{"formula": "LiMn2O4(001)", "sg": "No. 12", "case": "outermost layer a half layer of Mn, subsurface Li", "xc": "r2SCAN+U", "outer atoms move out from slab middle (Mn) [Å]": -0.08}
{"formula": "Li3Sr2NbN4(010)", "sg": "No. 58", "case": "outermost layer a half layer of N, subsurface a half layer of Sr, a half layer of N and Li2Nb", "xc": "DFT-r2SCAN", "outer atoms move out from slab middle (N) [Å]": -0.38}
{"formula": "Sc2IrPt(001)", "sg": "No. 123", "case": "outermost layer a half layer of Pt, subsurface Sc", "xc": "DFT-r2SCAN", "outer atoms move out from slab middle (Pt) [Å]": -0.22}
{"formula": "Ca4RhAg(010)", "sg": "No. 15", "case": "outermost layer 2 Ca, subsurface Ag", "xc": "DFT-r2SCAN", "outer atoms move out from slab middle (Ca) [Å]": -0.06}
{"formula": "LiRuF6(10-14)", "sg": "No. 148", "case": "outermost layer F, subsurface F", "xc": "DFT-r2SCAN", "outer atoms move out from slab middle (F) [Å]": 0.06}
{"formula": "Gd3MnAlS7(10-10)", "sg": "No. 173", "case": "outermost layer a half layer of Mn, subsurface 2 S", "xc": "DFT-r2SCAN", "outer atoms move out from slab middle (Mn) [Å]": -0.35}
{"formula": "SrSnP(100)", "sg": "No. 129", "case": "outermost layer a half layer of SrSnP, subsurface SrSnP", "xc": "r2SCAN+rVV10", "outer atoms move out from slab middle (Sr) [Å]": -0.16, "outer atoms move out from slab middle (Sn) [Å]": -0.22, "outer atoms move out from slab middle (P) [Å]": -0.04}
{"formula": "ScInS2(0001)", "sg": "No. 194", "case": "outermost layer a half layer of In, subsurface S", "xc": "DFT-r2SCAN", "outer atoms move out from slab middle (In) [Å]": -0.42}
{"formula": "Mg3In(0001)", "sg": "No. 194", "case": "outermost layer Mg3In, subsurface Mg3In", "xc": "DFT-r2SCAN", "outer atoms move out from slab middle (Mg) [Å]": -0.03, "outer atoms move out from slab middle (In) [Å]": -0.08}
{"formula": "NH4Sn(SO4)F(010)", "sg": "No. 14", "case": "outermost layer H, subsurface N", "xc": "r2SCAN+rVV10", "outer atoms move out from slab middle (H) [Å]": -0.14}
{"formula": "La3AuSiS7", "sg": "P63", "case": "(11-20) surface, ending in La over S, La and 2 S", "xc": "DFT-r2SCAN", "outer atoms move out from slab middle (La) [Å]": -0.30}
{"formula": "MgHfO3(01-12)", "sg": "No. 148", "case": "outermost layer 2 O, subsurface MgHf", "xc": "DFT-r2SCAN", "outer atoms move out from slab middle (O) [Å]": -0.07}
{"formula": "ZnCoPdO4(101)", "sg": "No. 74", "case": "outermost layer a half layer of Co, subsurface Zn", "xc": "DFT-r2SCAN", "outer atoms move out from slab middle (Co) [Å]": -0.15}
{"formula": "Zr2Ta3Ir(10-10)", "sg": "No. 194", "case": "outermost layer a half layer of Ir, subsurface 2 Ta", "xc": "DFT-r2SCAN", "outer atoms move out from slab middle (Ir) [Å]": -0.50}
{"formula": "orthorhombic GeS", "sg": "Pnma", "case": "(001) surface, ending in S over Ge", "xc": "r2SCAN+rVV10", "outer atoms move out from slab middle (S) [Å]": 0.47}
{"formula": "CaVO3(001)", "sg": "No. 2", "case": "outermost layer Ca, subsurface 3 O", "xc": "r2SCAN+U", "outer atoms move out from slab middle (Ca) [Å]": -0.42}
{"formula": "BaIr2Si2(001)", "sg": "No. 14", "case": "outermost layer a half layer of Ba, subsurface Ir, Si, Ir, Si, Si, Ir, Si, Ir, 2 Ba and Ir", "xc": "DFT-r2SCAN", "outer atoms move out from slab middle (Ba) [Å]": -0.03}
{"formula": "YTa2N4(130)", "sg": "No. 63", "case": "outermost layer YN, subsurface 2 N", "xc": "DFT-r2SCAN", "outer atoms move out from slab middle (N) [Å]": 0.07, "outer atoms move out from slab middle (Y) [Å]": -0.08}
{"formula": "BaMgH4(100)", "sg": "No. 63", "case": "outermost layer BaMgH4, subsurface BaMgH4", "xc": "DFT-r2SCAN", "outer atoms move out from slab middle (Ba) [Å]": -0.13, "outer atoms move out from slab middle (Mg) [Å]": -0.16}
{"formula": "wolframite NiWO4(011)", "case": "outermost layer O, subsurface Ni", "xc": "r2SCAN+U", "outer atoms move out from slab middle (O) [Å]": -0.09}
{"formula": "CuO", "sg": "P42/mmc", "case": "(101) surface, ending in O over 2 Cu", "xc": "DFT-r2SCAN", "outer atoms move out from slab middle (O) [Å]": -0.14}
{"formula": "LiH2AsO4(100)", "sg": "No. 33", "case": "outermost layer H (out of LiH2), subsurface O, O, As, 2 O, LiH2, LiH (out of LiH2) and O", "xc": "DFT-r2SCAN", "outer atoms move out from slab middle (H) [Å]": -0.01}
{"formula": "zinc blende BeS(110)", "sg": "No. 216", "case": "outermost layer BeS, subsurface BeS", "xc": "DFT-r2SCAN", "outer atoms move out from slab middle (Be) [Å]": -0.38, "outer atoms move out from slab middle (S) [Å]": 0.09}
{"formula": "CeMgTl(10-10)", "sg": "No. 189", "case": "outermost layer Ce, subsurface Tl", "xc": "DFT-r2SCAN", "outer atoms move out from slab middle (Ce) [Å]": -0.16}